Simulation summary

Calculations on the dissociation of adsorbed RhCl(PF₃)₂ into adsorbed Rh(PF₃)₂ and Cl on NH-precovered Rh(111) (3.8 NH per nm²) (1.57 nm² cell) with harmonic transition-state theory on optB88-vdW//rev-vdW-DF2 (remark: the same calculation in rev-vdW-DF2 missed its lab check on clean surfaces' barriers; it may split as it lands; may be too fast, as any rise to the separated fragments isn't counted) yield a 200 °C forward rate constant, log10(k/s⁻¹) of 8.7, a 300 °C forward rate constant, log10(k/s⁻¹) of 9.4 and a 400 °C forward rate constant, log10(k/s⁻¹) of 10.0.
With r2SCAN+rVV10, we obtain for Ta(NMe2)5 adsorbed on TiN(111), with a full layer of O in the places of the next N (coverage 0.68 per nm², intact) (remark: not checked against measurements; partly dissociated, with a bond stretched by over 18%; an idealized termination; a bond of the surface opens) an adsorption energy (negative if bound) of -1.89 eV.
Calculations on the aqueous half-reaction [Cu(OH)(H2O)5]⁺ + e⁻ ⇌ [Cu(OH)(H2O)] + 4 H2O with PBE0-D3(BJ)/SMD//B3LYP-D4 with no outer waters and a literature proton hydration energy (remark: the same calculation in ωB97M-V/SMD missed its lab check; the method's mean absolute error on like measurements is 0.38 V) yield an E⁰ vs. standard hydrogen electrode of 0.46 V.
With RPBE, we obtain for the twin boundary on (11-25) in WC-type MoP (remark: not checked against measurements) a grain-boundary energy, γ$_{GB}$ of 1.850 J m⁻².
With RPBE//rev-vdW-DF2, we obtain for the elementary step CH$_2$CHCH* + * → CH$_2$CHC* + H* on Ru(0001) an activation barrier relative to the adsorbed reactant of 0.23 eV.
Calculations on ion-pair production in the gas phase (e + ZnCl(NH$_2$) → ZnCl⁺ + NH$_2$⁻ + e) with r2SCAN-D4//ωB97X-D3(BJ) (remark: not checked against measurements) yield a 0 K thermochemical threshold energy of 11.93 eV.
With transition-state theory on optB88-vdW//r2SCAN+rVV10, we obtain for tetrakis(dimethylamido)hafnium adsorbed on a full inhibitor layer of hexafluoroacetylacetone (enol) (bound by Hhfac + OH* → C5HO2F6* + H2O; 2.5 per nm²) on non-crystalline HfO$_2$ with 6.7 surface OH groups per square nanometer (at a gas pressure of 10 Pa, in a 1.19 nm² simulation cell) (remark: not checked against measurements; one patch of a glass that a learned potential made; with estimated vibrations) a log₁₀ of the equilibrium fractional surface coverage of the undissociated molecule at 250 °C, reactions excluded of -7.3.
With harmonic transition-state theory on rev-vdW-DF2, we obtain for CHCHCHCCH dissociation into CHCHCH and CHC on the Si-terminated (011) surface of MnP-type RhSi (lattice axes b < a < c) (remark: this method missed its lab check on barriers) a 200 °C forward rate constant, log10(k/s⁻¹) of -0.4, a 300 °C forward rate constant, log10(k/s⁻¹) of 2.1, a 400 °C forward rate constant, log10(k/s⁻¹) of 3.8 and a base-10 logarithm of the per-site reverse rate constant in s⁻¹ at 300 °C and unit coverages of 3.2.
With r2SCAN with semicore states, we obtain for the 12 Ga atoms in a-InGaZnO (In:Ga:Zn = 1:1:4) (quenched, defect-free, sample ID 4) (remark: such values missed their lab check; a learned potential made the glass) a ⁷¹Ga C_Q magnitude averaged over all sites of 17.2 MHz.
With HSE06 ΔSCF on r2SCAN geometries, we obtain for an O atom (neighbours In at 2.11 Å (which has 5 O), In at 2.14 Å (6 O), In at 2.19 Å (5 O), In at 2.55 Å (5 O); 3.18 Å from the defect) at an O vacancy holding one H (charge +1; as H on metal; the missing O was bonded to 3 In; nearest metals In at 2.0 Å, In at 2.2 Å, In at 2.5 Å, Ga at 3.4 Å and In at 3.4 Å) in amorphous InGaO_x (In/Ga = 1/1) (remark: not checked against measurements; a learned potential made the glass; without the cell's charged background, about 0.2 eV higher per unit of positive charge) a ΔBE(O 1s) relative to the O mean in the defect-free film of 0.10 eV.
With HSE06, we obtain for O vacancy in the vicinity of the a-SiO$_2$/a-Al$_2$O$_3$ interface (1.2 Å into a-Al$_2$O$_3$ from interface 2, 2 Al neighbors, E$_F$ = E$_{VBM}$(a-Al$_2$O$_3$), O$_2$ molecule reference) (remark: one site in one model; includes a wider rearrangement of the stack; not converged with the cell's size; a lower structure may be missing; not checked against measurements) a ΔH$_f$ (q = +2) of 0.31 eV.
Calculations on a free-standing (001) slab of polar orthorhombic (Pca21) Hf$_{0.5}$Zr$_{0.5}$O$_2$ with 4 cation layers (polar axis [001], Hf planes alternating with Zr planes, 1×2 cell, 1 × (O²⁻ adsorbed on the + face, O²⁻ removed from the − face) per 53 Å² cell) with r2SCAN+rVV10 (remark: not checked against measurements; it may have no barrier to the lower form; only metastable) yield an average cation Bader charge in cation layer 1 (counted from the positive polar surface) of 2.58 e, an average cation Bader charge in cation layer 2 (counted from the positive polar surface) of 2.65 e, an average cation Bader charge in cation layer 3 (counted from the positive polar surface) of 2.66 e and an average cation Bader charge in cation layer 4 (counted from the positive polar surface) of 2.59 e.